rev-vdW-DF2 on r2SCAN+rVV10 geometries predicts that the reaction Si-H + HCl → Si-Cl + H2 of one molecule with one Si-H bond in hydrogenated amorphous silicon carbide (SiC:H) with 42% H (modelled as Si40C44H60) (at the bond with the lowest transition state found) (remark: barely checked against measurements; the glass is a bond-switching model; probably about 0.2 eV too low, to judge by coupled cluster on molecules) has an activation barrier (from the molecule's lowest state beside the bond) of 0.56 eV.

r2SCAN+rVV10 predicts that the reaction Si2Cl6 → SiCl3* + SiCl3* on TiN (100), bare (1.16 nm² cell) (remark: this method missed its lab check on barriers; the adsorbed molecule has a nearly broken bond) has an activation barrier (from the adsorbed state) of 0.58 eV.

r2SCAN+rVV10 gives the reaction N-H* + SiMe3(NMe2) → N-SiMe3* + HNMe2 (SiMe3(NMe2) = (dimethylamino)trimethylsilane) on β-Si3N4(0001) with 6.0 Si-H and 6.0 NH per nm² (1.50 nm² cell) (remark: this method missed its lab check on barriers) an activation barrier (from the adsorbed state) of 2.06 eV and a transition-state energy (relative to the separated reactants) of 1.50 eV.

ωB97M-V//r2SCAN+rVV10 predicts that the etch step (*Ge)2(*GeH)SiF + HF(g) + H2O(g) → (*Ge)(*GeH)SiF2 + *GeH + H2O(g) (HF breaking the Si-Ge back bond, with H2O as the proton's relay; Ge in place of three of the site's Si neighbours) on Si(100)-(2×1) slab fully H-capped at the dimers, one H per dimer atom (1.18 nm² cell) (remark: r2SCAN+rVV10 missed its lab check on barriers; a higher saddle may lie on the way; the saddle covers only a later part of the step) has an activation barrier (from the adsorbed state) of 1.26 eV and a transition-state energy (relative to the separated reactants) of 0.41 eV.